DFT results

formula; symmetry; case; method; remark; result
Hf5TaFe4(110); No. 123; 6.6 Å film; HSE06 hybrid DFT; doubtful; work function Φ 4.35 eV
FeNi3P2(110); No. 15; 13.5 Å film; HSE06 hybrid DFT; -; work function Φ 4.67 eV
Sc3AsTe; No. 11; -; HSE06 hybrid DFT; doubtful: it includes the strain energy of another functional's geometry; E_form -1.17 eV atom⁻¹
Li2LaYTe4; No. 10; Zn_Li center (site 2 of 2), 1 in 8; vdW-DF-cx; -; "calculated max. energy gap near EF 0.897 eV; calculated E_LUMO − E_HOMO 0.000 eV"
Cr8Ru5; R-3m; -; HSE06 hybrid DFT; doubtful: it includes the strain energy of another functional's geometry; E_form 0.81 eV atom⁻¹
infinite-layer CaCuO2; -; Mg_Cu center, 25% Mg; r2SCAN meta-GGA; -; electronic density of states near the Fermi level (within about 0.4 eV) 0.151 states/eV per atom
IrCoGe2; Fm-3m; Si substituting for Ge, 1 in 16; PBEsol+DMFT; -; "maximum dynamically screened moment of a d shell in the paramagnetic state 0.863 Bohr magnetons; maximum equal-time d-shell moment 1.528 Bohr magnetons"
FeSb2O6; No. 136; -; HISS; -; net magnetization 0.44 μB/atom
RbK2H2F; I4/mmm; -; PET-MAD-S 1.6+D3(BJ) (machine-learned potential); -; bulk modulus B0 20 GPa
Co2Ni3Si10; No. 139; Ge_Si center (site 1 of 3), 10% Ge; DFT (PBEsol); -; electronic density of states near the Fermi level (within about 0.4 eV) 0.190 states/eV per atom
Ba3NiO4; No. 167; Cd_Ni center, 1 in 4; PBEsol+DMFT; -; "maximum dynamically screened moment of a d shell in the paramagnetic state 1.894 Bohr magnetons; maximum equal-time d-shell moment 1.935 Bohr magnetons"
V15PbAl8C8; P3m1; -; r2SCAN meta-GGA; -; electronic density of states near the Fermi level (within about 0.4 eV) 0.535 states/eV per atom